The (001) surface plane of bcc indium metal (thickness t = 5.6 Å) was studied in GGA-PBEsol (remark: doubtful), where its work function equals 4.14 eV. When In (I4/mmm) is measured, the work function is 4.1 eV.
Within GGA-PBE, the (100) surface plane of rutile (titanium(IV) oxide) (thickness t = 9.2 Å) (remark: doubtful: it includes the strain energy of another functional's geometry) is found to have a surface energy of 0.61 J/m². Experimentally, TiO2 (rutile, P42/mnm) has a mean surface energy of 2.2 J/m² (anhydrous surface).
Within SevenNet-0 (machine-learned potential), TiVO<sub>4</sub> (Cmmm, orthorhombic) is found to have a volume of 10.5 Å³ per atom.
ordered Na<sub>0.5</sub>Li<sub>0.5</sub>Ba<sub>3</sub>N (P-6m2, hexagonal) was studied in r²SCAN (remark: doubtful: it includes the strain energy of another functional's geometry), where its energy of formation equals -0.34 eV per atom.
Neutral H at an interstitial site in niobium(IV) sulfide (P6<sub>3</sub>/mmc, hexagonal) (niobium-rich, 24 atoms/cell) was studied in rev-vdW-DF2 (remark: doubtful: it includes the strain energy of another functional's geometry), where its defect formation energy equals -0.34 eV.
Within GGA-PBEsol, HfGe<sub>3</sub>O<sub>8</sub> (P2/m, monoclinic) is found to have a volume of 10.2 Å³ per atom.
The (010) surface plane of MnP-type platinum monosilicide (thickness t = 9.0 Å) was studied in optB88-vdW (remark: doubtful), where its density of states at the Fermi level equals 0.339 states/eV per atom.
Within r²SCAN+D3(BJ)-ATM, the (001) surface plane of YSc<sub>2</sub>N<sub>3</sub> (Cmcm, orthorhombic) (thickness t = 7.0 Å) is found to have a surface energy of 1.35 J/m².
Within LDA, L12 AlFe<sub>3</sub> (Pm-3m, cubic) is found to have a density of states within about 0.2 eV of the Fermi level of 0.475 states/eV per atom, a mean Fermi velocity of 3.121 10⁵ m/s, a spin polarisation near the Fermi level of -47.74 % and a largest spin moment on one atom of 2.350 μB. Experimentally, AlFe3 (D03, Fm-3m) has an ordered moment of 1.46 μB (for Fe, Fe1 site).
The (11-20) surface plane of NbMoN<sub>2</sub> (P-6m2, hexagonal) (thickness t = 8.7 Å) was studied in r²SCAN, where its density of states within about 0.2 eV of the Fermi level equals 0.379 states/eV per atom.
CdAlGaS<sub>4</sub> (I-4, tetragonal) was studied in GGA-PBEsol, where its mean electronic relative permittivity equals 5.732, its long-wavelength refractive index (mean over directions) equals 2.394 and its birefringence (extraordinary less ordinary index) equals -0.023.
Within PBE+D3, a neutral Br-on-Cl antisite defect in Sr<sub>2</sub>H<sub>2</sub>ClBr (P4mm, tetragonal) (24-atom supercell, elemental reference states) (remark: doubtful: it includes the strain energy of another functional's geometry) is found to have a defect formation energy of 0.43 eV.
SnGe3 (R3m) was studied in r²SCAN+D3(BJ)-ATM, where its density of states within about 0.2 eV of the Fermi level equals 0.049 states/eV per atom.
Within GGA-PBE, the (100) surface plane of TaVP<sub>2</sub> (Imm2, orthorhombic) (thickness t = 6.5 Å) is found to have a mean distance to the nearest neighbour of 2.371 Å, a distance between the film's outermost nuclei of 5.257 Å and a shortest distance between two atoms of 2.265 Å.
Within GGA-PBEsol, the (11-20) surface of SrCdF4 (R-3m) (5.9 Å film) is found to have an ionization potential of 6.49 eV.
Within GGA-PBEsol, substitutional W on the In site in InGaO<sub>3</sub> (R3c, rhombohedral) (substituted fraction x = 1/8) (remark: doubtful: the moment doesn't fit the electron count, so bands are partly filled on this k-mesh) is found to have a net spin moment of the cell of 2.482 μB and a largest spin moment on one atom of 1.003 μB.
SnSiO4 (C2221) was studied in GGA-PBE, where its volume equals 17.4 Å³ per atom.
The (100) surface of ZrO2 (P42/nmc) (5.4 Å film) was studied in GGA-PBEsol, where its electron affinity equals 2.18 eV. Measurements on ZrO2 (phase not stated) find an electron affinity of 2.4 eV.
Substitutional Al on the Zn site (site 3 of 3) in ordered Cd<sub>0.5</sub>Zn<sub>0.5</sub>S<sub>0.5</sub>Se<sub>0.5</sub> (P3m1, trigonal) (substituted fraction x = 1/9) was studied in GGA-PBEsol, where its substitution energy equals 0.41 eV.
Within PBE0, substitutional Se on the Cl site in lithium zinc chloride (I4<sub>1</sub>/amd, tetragonal) (substituted fraction x = 1/16) is found to have a calculated gap between filled and empty levels of 0.000 eV.
The (001) surface plane of Ti<sub>2</sub>NbN<sub>3</sub> (I4/mmm, tetragonal) (thickness t = 12.9 Å) was studied in GGA-PBE, where its work function equals 3.20 eV.
TeSe (P2, monoclinic) was studied in r²SCAN+D3(BJ), where its density equals 5.531 g/cm³, its mean distance to the nearest neighbour equals 2.542 Å, its mean distance from Te to its 2 nearest neighbours equals 2.665 Å and its mean distance from Se to its 2 nearest neighbours equals 2.546 Å.
Within GGA-PBEsol, the (11-20) face of ZnCrTe₂ (R-3m) (7.9 Å thin film) (remark: not the ground state) is found to have a mean distance to the nearest neighbour of 2.675 Å, a distance between the film's outermost nuclei of 6.153 Å and a shortest distance between two atoms of 2.631 Å.
Within GGA-PBEsol, the (110) surface plane of zinc-blende Sn<sub>0.5</sub>Ge<sub>0.5</sub> (10.8 Å thick hydrogen-passivated film) is found to have an electron affinity of 3.93 eV.